In-Ga-Zn oxide (amorphous, 2:1:1 metal atomic ratio), In atom (bonded to 6 O at 2.16 to 2.26 Å), defect-free, quenched sample 6
functional: HSE06 on r2SCAN geometries
remark: such values missed their lab check, which had only other elements; a learned potential made the glass
¹¹⁵In quadrupolar coupling constant C_Q: 146 MHz

PhSH adsorbed on bare Ru(0001), coverage 0.99 per nm², reacted: split into C6H5S (on Ru) and H (on Ru), 1 S-H bond opened
functional: rev-vdW-DF2
remark: the same calculation in r2SCAN+rVV10 missed its lab check; other products may be lower
adsorption energy of the reacted state relative to the gas-phase molecule (negative if exothermic): -4.63 eV

AuTe2Cl in Cmcm, r2SCAN structure, axes a < c < b
functional: DFT-r2SCAN
remark: without dispersion, so weakly bound layers or chains may lie too far apart; its Fermi surface is small, so slight doping could change this greatly
ρλ along the a axis at constant λ: 126 ×10⁻¹⁶ Ω m²
b-axis ρ₀λ figure of merit in the constant-mean-free-path approximation: 4190 ×10⁻¹⁶ Ω m²
ρλ along the c axis at constant λ: 168 ×10⁻¹⁶ Ω m²
ρλ product (constant mean free path, from the direction-averaged conductivity): 213 ×10⁻¹⁶ Ω m²

La-substituted polar orthorhombic Hf0.5Zr0.5O2 with La on 6.25% of cation sites and 1.56% of the O sites vacant to compensate it, clamped to the polar phase's (001) plane at -2% biaxial strain, in its own lowest orientation, one quasi-random Hf15Zr15La2O63 cell
functional: r2SCAN+rVV10
remark: not checked against measurements
smallest of the three pseudocubic lattice parameters: 4.965 Å
intermediate edge length of the pseudocubic cell: 5.176 Å
pseudocubic long-axis length: 5.302 Å

SiC (carborundum) in F-43m
functional: DFT-r2SCAN
Bader charge of C (on the site beside 4 Si): -2.76 e
Bader charge of Si (on the site beside 4 C): 2.76 e

amorphous InGaZnO4 (a-InGaZnO4), O atom (bonded to 1 Ga and 2 Zn; 2.96 Å from the defect) at an O vacancy holding one H (charge -1; as H on metal; the missing O was bonded to 3 In and 1 Zn; nearest metals Zn at 1.6 Å, In at 1.9 Å, In at 2.4 Å, In at 2.4 Å and Ga at 3.5 Å)
functional: DFT-r2SCAN
remark: such values missed their lab check; a learned potential made the glass; metals trap two of the electrons, and in HSE06 such forms are almost never as stable as charge +1
¹⁷O C_Q: 5.31 MHz
EFG tensor asymmetry: 0.38

OH-terminated amorphous Al2O3 (7.2 OH nm⁻²), Mo atom (bonded to 4 N) of intact adsorbed Mo(NMe2)4, coverage 0.90 per nm²
functional: PBEsol ΔSCF on r2SCAN+rVV10 geometries
remark: its lab check passed, but had no case like this; one small patch, and a learned potential made the glass; the surface is metastable, as it has a lower form; its calibration, in a metal, may not carry over; at best metastable, as a reacted form is lower; less sure for a transition metal in a compound
molybdenum 3d5/2 ionisation energy referred to the adsorbate-free surface's vacuum level after calibration against a single measured line: 234.07 eV

free pair of neutral oxygen and krypton atoms, lowest electronic state found, head-on collision, by centre-of-mass energy
functional: scalar-relativistic MP2
remark: not checked against measurements
minimum internuclear distance at a collision energy of 1 eV: 2.120 Å
minimum internuclear distance at a collision energy of 3 eV: 1.475 Å
minimum internuclear distance at a collision energy of 10 eV: 1.258 Å
minimum internuclear distance at a collision energy of 30 eV: 1.063 Å
minimum internuclear distance at a collision energy of 100 eV: 0.844 Å
minimum internuclear distance at a collision energy of 300 eV: 0.634 Å

aqueous cleavage of the Si-O bond of Si(OSi(OH)3)F2-OSi(OH)3 (a cluster model of SiO2) by HF with H3O⁺, 3 further explicit waters, etchant at 1 mol/L, its parts already together, an alternative to the lowest path found, associative path
functional: r2SCAN-D4/SMD//B3LYP-D4
remark: this method missed its lab check
Gibbs free energy barrier at 25 °C (largest rise from the reactants or any preceding minimum): 42.8 kJ mol⁻¹

wurtzite Al0.75Sc0.25N with Zn on 8.33% of the cation sites and O on 8.33% of the anion sites, stress-free, one quasi-random Al32Sc12Zn4N44O4 cell
functional: DFT-HSE06
remark: the same calculation in r2SCAN+rVV10 missed its lab check
ε_∞ perpendicular to c: 4.57
out-of-plane optical dielectric constant (parallel to c): 4.75

electron-impact ion-pair formation of Be⁺ and F⁻ from gas-phase BeF
functional: CCSD(T)//ωB97X-D3(BJ)
remark: not checked against measurements
minimum energy thermochemically required for the reaction at 0 K: 11.74 eV

(101) face of α-cristobalite (SiO2) bearing 4.9 single silanols (≡Si–OH) per square nanometre, reaction O-SiH3* + NH2 → O-SiH2* + NH3 (hydrogen abstraction by a radical; following O-H* + SiH3(NiPr2) → O-SiH3* + HNiPr2; the grafted Si is bonded to one O of the surface), 1.63 nm² cell
functional: transition-state theory on HSE06-D3(BJ)//r2SCAN+rVV10
remark: not checked against measurements; depends by tenths of an eV on whether the radical is hydrogen-bonded; depends on whether the radical takes a hydrogen bond
log_10 r for barrier crossing from the gas phase (r in s⁻¹ per unoccupied site, p = 1 Torr, T = 100 °C): 4.5
log_10 r for barrier crossing from the gas phase (r in s⁻¹ per unoccupied site, p = 1 Torr, T = 200 °C): 3.9
log_10 r for barrier crossing from the gas phase (r in s⁻¹ per unoccupied site, p = 1 Torr, T = 300 °C): 3.6
log_10 r for barrier crossing from the gas phase (r in s⁻¹ per unoccupied site, p = 1 Torr, T = 400 °C): 3.4
base-10 logarithm of the forward reaction rate constant (s⁻¹) from the adsorbed complex at 100 °C: 8.6
base-10 logarithm of the forward reaction rate constant (s⁻¹) from the adsorbed complex at 200 °C: 9.1

CH3N(C)CH2CH2N(CH3)CH3* → CH3N(C)CH2CH2N(CH2)CH3* + H* on Al/Ni-terminated NiAl(110)
functional: harmonic transition-state theory on RPBE//rev-vdW-DF2
log₁₀ of the forward rate constant k_f (s⁻¹) at 200 °C: -3.7
log₁₀ of the forward rate constant k_f (s⁻¹) at 300 °C: -0.9
log₁₀ of the forward rate constant k_f (s⁻¹) at 400 °C: 1.2
300 °C reverse rate constant per site at unit coverages, log10(k/s⁻¹): 4.6

PH3 adsorbed on Ir(111), with a quarter layer of O in fcc hollows (2×2), coverage 0.98 per nm², intact
functional: RPBE
remark: at best metastable, as a reacted form is lower in r2SCAN+rVV10
shortest P-Ir bond length between adsorbate and surface: 2.27 Å

C2H5Cl → CH2ClCH2 + H (gas phase), parent molecule: chloroethane
functional: ωB97M-V//ωB97X-D3(BJ)
remark: not checked against measurements
BDE at 0 K: 4.29 eV

Si(CH3)(CHCH2)* → SiCH3* + CH2CH* on Cu(111)
functional: RPBE//rev-vdW-DF2
remark: the saddle has no imaginary mode on a rigid slab
intrinsic activation energy of the surface step, from the adsorbed reactant: 0.69 eV